- wolframite-type InVO₄: r2SCAN formation energy per atom -2.22 eV per atom
- orthorhombic Ba4 Mo1 O12 Os1 Sc1 Zn1 in Pmmn, transition: Néel: HSE06 fit to orders Curie-Weiss temperature from HSE06 energy mapping -152 K
- Y3Sc7Rh6B14 in P6/mmm, no spin: r2SCAN formation energy per atom -0.84 eV per atom
- (103̄)-oriented monoclinic Mg1 N6 Ni1 Ti4 surface in P2₁/m: r2SCAN vacuum work function 3.63 eV
- rhombohedral Ga1 N2 Zn1 in R3̄m: r2SCAN calculated density 5.62 g cm⁻³, decomposition energy (negative if stable) 310 meV/atom, crystal binding energy relative to isolated atoms 3.50 eV per atom
- monoclinic O9 Si3 Sr2 Yb1 in C2/c: HSEsol theoretical Eg^dir 1.87 eV, calculated density 4.50 g cm⁻³, decomposition energy (negative if stable) 17 meV/atom
- monoclinic N2 O3 Ti4 in C2/m: r2SCAN cell volume per atom 10.1 Å³ per atom
- (001)-oriented orthorhombic O4 Rh1 Zn2 surface in Imma: r2SCAN E_surf 1.37 J/m²